Calculated properties

## ScW2 (space group Fd-3m), (331) surface
r²SCAN results
surface formation energy: 2.64 J/m^2

## Au₂Al (space group Pnma)
r²SCAN results
net spin moment: 0.00 μB/atom

## BaVN₂ (space group Cmce)
r²SCAN results
mean atomic volume: 16.5 Å³/atom

## Mg₂GeSiN₄ (space group Pmn2₁), Al interstitial defect
the study of a defect (r2SCAN, against HSE06's band edges) results
ΔEf of the defect at midgap under optimal growth conditions for its formation: 6.07 eV
ΔEf of the interstitial (EF at mid-gap, μ of the pure element): 3.85 eV

## Pr₆P₅ (space group C2/m)
r2SCAN+rVV10 results
mean atomic volume: 28.2 Å³/atom

## ZrPtZn5 (space group P4/mmm), (102) surface
r²SCAN results
vacuum work function: 4.19 eV

## Th₄SiS₃ (space group I4/mmm)
r2SCAN+rVV10 results
remark: 86% if the elements aren't told apart
percentage area of the main crystallographic form in the equilibrium habit: 59 %

## Ti₂₀Ga₁₅Ge₂₅F (space group C2), spin-restricted
r²SCAN results
mean atomic volume: 15.9 Å³/atom

## Mg₂Rh₃Si (space group Cmmm)
r²SCAN results
ΔEf: -0.77 eV per atom

## Zr5Al3N (space group P63/mcm)
r²SCAN results
elongation ratio of the Wulff shape: 1
flatness of the minimum-surface-energy crystal shape: 1
percentage area of the main crystallographic form in the equilibrium habit: 42 %
weighted surface energy of the Wulff shape: 1.793 J/m^2
5 nm particle formation energy: -0.539 eV per atom
Wulff crystal sphericity: 0.96

## CaAuO2 (space group C2/m)
r²SCAN results
net spin moment: 0.00 μB/atom

## Ta5Mo4Mn (space group P4/mmm)
r²SCAN results
remark: 65% if the elements aren't told apart
percentage area of the main crystallographic form in the equilibrium habit: 42.4 %